Computed values

formula	symmetry	system	theory	lattice constant a_avg expressed for the parent unit cell [Å]
Si	Fd-3m	ordered alloy with Sn on 1 of 16 Si sites, neutral Si15Sn cell of symmetry F-43m	PBEsol	5.504